{"compound": "CaO6Sn3Zn2", "space_group": "No. 35", "method": "r2SCAN+D3(BJ)", "electron band mass [m_e]": 0.73}
{"compound": "C4H20B4Br2N2O6", "space_group": "No. 2", "system": "pressurized to 3 GPa", "method": "HSE06+D3(BJ)", "remark": "doubtful", "electron band mass [m_e]": 8.57}